First-principles data

rev-vdW-DF2 run on *BHN(C(CH3)(NCH(CH3)2))(CH(CH3)2) → *BN(C(CH3)(NCH(CH3)2))(CH(CH3)2) + *H step on cobalt (0001) (remark: this method missed its lab check) finished: activation energy from the adsorbed reactant = 0.35 eV
rev-vdW-DF2 run on adsorbed N2 on Si-terminated TaSi2(10-12) (remark: this method missed its lab check) finished: binding energy to the surface (negative if bound) = -0.40 eV, E_form using NH3 gas and H2 gas as references = 1.29 eV
DD-r2SCAN run on Si, gold–indium complex (Au_Si–In_Si), net magnetization 1 μB (q = -1), 0 μB (q = -2) (remark: such values missed their lab check) finished: E_abs for electron photoemission to the conduction band from q = -2 (vertical) = 0.18 eV, vertical luminescence energy for valence-band hole capture, initial defect charge -2 = 0.96 eV
transition-state theory on r2SCAN+rVV10 run on bare (0001) face of ruthenium, reaction [C4H10O3P]H* + Hf(NMe2)4 → [C4H10O3P]Hf(NMe2)3* + HNMe2 (Hf(NMe2)4 = tetrakis(dimethylamido)hafnium) at a full inhibitor layer of butylphosphonic acid (bound by BuPO3H2 → PC4H10O3* + ½ H2; 5.7 per nm²), less one molecule per cell,, 1.57 nm² supercell, gas pressure 10 Pa (remark: not checked against measurements; a chelated product may be lower; a lower path may exist; a product has no bond to the surface, and might desorb; an inhibitor lifts off the surface, over an unknown barrier; from a constrained structure, not a true saddle; the reference layer relaxed to a lower form; the separated products may be too high; with estimated vibrations) finished: log₁₀ of the net reaction rate per surface site (s⁻¹) at 150 °C, side reactions ignored = -12.8, log₁₀ of the net reaction rate per surface site (s⁻¹) at 250 °C, side reactions ignored = -11.7, log₁₀ of the net reaction rate per surface site (s⁻¹) at 350 °C, side reactions ignored = -10.8
RPBE-D3//r2SCAN+rVV10 run on HfBr4 adsorbed on hydroxylated monoclinic HfO2(-111), with 2.3 terminal OH and 2.3 bridging OH per nm², coverage 0.76 per nm², reacted: split into HfBr3 (on Hf and O) and Br (on Hf), 1 Br-Hf bond opened (remark: not checked against measurements; other products may be lower) finished: reaction energy for chemisorption from the gas, with reaction at the surface (negative = exothermic) = -2.42 eV
r²SCAN run on amorphous In-Ga-Zn-O (In:Ga:Zn = 3:1:2), O atom (bonded to 1 In and 2 Zn; 3.08 Å from the defect) at an O vacancy holding two H (charge +2; as one H on metal and a hydroxyl; the missing O was bonded to 1 In, 1 Ga and 2 Zn; nearest metals Zn at 1.7 Å, Ga at 2.0 Å, Zn at 2.1 Å, In at 3.0 Å and Ga at 3.4 Å) (remark: not checked against measurements; a learned potential made the glass; includes a lasting rearrangement of the glass; without the cell's charged background, about 0.2 eV higher per unit of positive charge; with the core hole its sign may differ) finished: initial-state contribution to the O 1s binding energy shift from the average over O atoms in the defect-free film = -0.70 eV, initial-state O 1s core-level binding energy shift relative to the same atom in the defect-free structure = -0.05 eV
rev-vdW-DF2//r2SCAN+rVV10 run on a-Si3N4 with 4.3 NH2/nm² and 4.3 NH/nm², reaction [C5H7O2]* + Ru(chd)(CO)3 → [C5H7O2]Ru(chd)(CO)2* + CO (Ru(chd)(CO)3 = tricarbonyl(1,3-cyclohexadiene)ruthenium) at a full inhibitor layer of acetylacetone (enol) (bound by Hacac + NH2* → C5H7O2* + NH3; 3.4 per nm²), less one molecule per cell,, 1.16 nm² surface unit cell (remark: not checked against measurements; its edge-sharing tetrahedra may be unusually reactive; one patch of a glass that a learned potential made; the slab has a lower form) finished: reaction energy from the separated reactants to the adsorbed products = 0.87 eV
r²SCAN run on interstitial H near the interfaces of HfO2 on an interfacial SiO2 layer on Si(110), 2.3 Å into the amorphous HfO2 from interface 3, the second interface of SiO2 with HfO2, bonded to 1 O at charge +1, bonded to 3 Hf at charge -1, Fermi level at the VBM of Si, against H2 molecules (remark: one site in one model; its depth differs with its charge; not checked against measurements) finished: formation energy, charge state +1 = -0.31 eV
r2SCAN+rVV10//rev-vdW-DF2 run on the reaction SiH2N(C(CH3)(NCH3))(CH3)* → Me-amd* + SiH2* on Si-terminated MnP-type RhSi(011) (axes b < a < c), Me-amd: N,N'-dimethylacetamidinate (remark: not checked against measurements) finished: surface reaction energy ΔE, each adsorbate in its own cell = 0.25 eV
r²SCAN run on C15 LaNi2 (Fd-3m), r2SCAN structure finished: mean Fermi velocity v_F = 4.34 ×10⁵ m/s
r2SCAN ΔSCF run on alpha-quartz SiO2 (P3_221), nitrogen–sodium complex (N_O–Na_i), charge 0, atom: N with 2 Si at 1.63 Å and 1 Na at 2.32 Å, part of the defect (remark: such values missed their lab check) finished: ΔE_B(N 1s) relative to N_O (q = -1) = 1.30 eV, initial-state term of ΔE_B(N 1s) (reference: N on the O site, defect charge -1) = 1.28 eV, final-state component of the N 1s CLS (vs. N_O with q = -1) = 0.02 eV
HSE06 on r2SCAN geometries run on amorphous InGaZnO4 (cooled at 3 K/ps), O atom (bonded to 1 In, 1 Ga and 1 Zn; 3.97 Å from the defect) at an O vacancy holding one H (charge +1; as H on metal; the missing O was bonded to 2 In and 1 Zn; nearest metals Zn at 2.1 Å, In at 2.1 Å, In at 2.1 Å, Ga at 3.0 Å and Zn at 3.5 Å) (remark: such values missed their lab check; a learned potential made the glass) finished: ¹⁷O quadrupole coupling constant (C_Q) = 4.53 MHz
r2SCAN+rVV10 run on clean In0.5Ga0.5As(110) surface, etch step *InCl2 + Cl2(g) → *InCl2-Cl + Cl (on 1 As and 1 In) (Cl2 splitting its Cl-Cl bond; once the site has reacted with 2 Cl2), surface unit cell of 1.46 nm² (remark: the alloy is an ordered stand-in; the saddle may be that of another motion) finished: zero-point correction to the activation barrier (from an intermediate) = -0.01 eV, ZPE correction to E_TS (referenced to separated reactants) = 0.02 eV
PBEsol ΔSCF on r2SCAN+rVV10 geometries run on gaseous sulfur dioxide (SO2), O atom (bonded to S; one of 2 alike), gas phase, single molecule finished: O 1s XPS binding energy on the vacuum scale with single-line experimental calibration = 539.94 eV, XPS chemical shift of O 1s vs. O bonded to 2 H in H2O(g) = 0.04 eV
rev-vdW-DF2//r2SCAN+rVV10 run on bare (110) face of molybdenum, reaction MoO2Br2 → MoOBr2* + O*, 1.12 nm² surface unit cell (remark: r2SCAN+rVV10 missed its lab check on barriers; a higher saddle may lie on the way; a structure isn't fully relaxed; an unconfirmed saddle; the adsorbed molecule has a nearly broken bond) finished: energy barrier with respect to the adsorbed state = 0.10 eV
scalar-relativistic r2SCAN run on neutral Mn atom interacting with a neutral Xe atom in vacuum, lowest electronic state found, unrestricted calculation finished: net number of unpaired electrons at 1.3 Å = 3, net number of unpaired electrons at 1.4 Å = 3, net number of unpaired electrons at 1.5 Å = 3, net number of unpaired electrons at 1.6 Å = 3, net number of unpaired electrons at 1.8 Å = 5, net number of unpaired electrons at 2 Å = 5